## C4Cr4NW in R-3m, rhombohedral
PBEsol+DMFT results
long-time d-shell moment in the paramagnet (maximum over sites): 1.962 Bohr magnetons
max. d-shell μ_inst: 2.595 Bohr magnetons

## CMn2 in Pnnm, orthorhombic, uniaxially strained by +0.8% along [010]
PBEsol+DMFT results
long-time d-shell moment in the paramagnet (maximum over sites): 1.022 Bohr magnetons
max. d-shell μ_inst: 2.200 Bohr magnetons
quasiparticle mass enhancement factor m*/m_b: 2.274

## Co12FeMn3 in Im-3m, cubic, using the Mn3FeIr12 cell parameters
PBEsol+DMFT results
long-time d-shell moment in the paramagnet (maximum over sites): 3.715 Bohr magnetons
max. d-shell μ_inst: 3.840 Bohr magnetons

## Co4MoTa in P-3m1, trigonal
PBEsol+DMFT results
long-time d-shell moment in the paramagnet (maximum over sites): 0.443 Bohr magnetons
max. d-shell μ_inst: 1.805 Bohr magnetons
quasiparticle mass enhancement factor m*/m_b: 1.484

## Mn7S2Te5 in R3m
PBEsol+DMFT results
long-time d-shell moment in the paramagnet (maximum over sites): 4.840 Bohr magnetons
max. d-shell μ_inst: 4.857 Bohr magnetons

## C5MoSi3W in R3m, rhombohedral
PBEsol+DMFT results
long-time d-shell moment in the paramagnet (maximum over sites): 0.131 Bohr magnetons
max. d-shell μ_inst: 1.741 Bohr magnetons
quasiparticle mass enhancement factor m*/m_b: 1.055

## CoMn in Pm-3m, cubic
PBEsol+DMFT results
long-time d-shell moment in the paramagnet (maximum over sites): 3.129 Bohr magnetons
max. d-shell μ_inst: 3.386 Bohr magnetons

## Cu2O5Ru in I4mm, tetragonal, -2.4% biaxial strain parallel to (001), zero out-of-plane strain
PBEsol+DMFT results
long-time d-shell moment in the paramagnet (maximum over sites): 0.818 Bohr magnetons
max. d-shell μ_inst: 1.507 Bohr magnetons

## IrRu7 in Fm-3m, cubic
PBEsol+DMFT results
long-time d-shell moment in the paramagnet (maximum over sites): 0.151 Bohr magnetons
max. d-shell μ_inst: 1.604 Bohr magnetons
quasiparticle mass enhancement factor m*/m_b: 1.200

## Fe4Ni5 in I4/m, tetragonal, under 15 GPa
PBEsol+DMFT results
long-time d-shell moment in the paramagnet (maximum over sites): 1.650 Bohr magnetons
max. d-shell μ_inst: 2.277 Bohr magnetons

## F6FeGaRb in P312, trigonal, [0001], [1-100] shear strain component = +2.4%
PBEsol+DMFT results
long-time d-shell moment in the paramagnet (maximum over sites): 3.925 Bohr magnetons
max. d-shell μ_inst: 3.934 Bohr magnetons

## ZrCo2 in Fd-3m
PBEsol+DMFT results
long-time d-shell moment in the paramagnet (maximum over sites): 0.213 Bohr magnetons
max. d-shell μ_inst: 1.471 Bohr magnetons
quasiparticle mass enhancement factor m*/m_b: 1.390

## CrMnPt6 in P4/mmm
PBEsol+DMFT results
long-time d-shell moment in the paramagnet (maximum over sites): 3.911 Bohr magnetons
max. d-shell μ_inst: 4.021 Bohr magnetons

## Au2NiSn in R3m, rhombohedral
PBEsol+DMFT results
long-time d-shell moment in the paramagnet (maximum over sites): 0.171 Bohr magnetons
max. d-shell μ_inst: 0.973 Bohr magnetons
quasiparticle mass enhancement factor m*/m_b: 1.460

## CoPd3 in Pmmn, orthorhombic, using the CoNi3 cell parameters
PBEsol+DMFT results
long-time d-shell moment in the paramagnet (maximum over sites): 1.284 Bohr magnetons
max. d-shell μ_inst: 1.735 Bohr magnetons
quasiparticle mass enhancement factor m*/m_b: 2.251

## FeGe2 (iron digermanide) in I4/mcm, tetragonal, uniaxially strained by -0.75% along [001]
PBEsol+DMFT results
long-time d-shell moment in the paramagnet (maximum over sites): 0.927 Bohr magnetons
max. d-shell μ_inst: 1.892 Bohr magnetons
quasiparticle mass enhancement factor m*/m_b: 2.612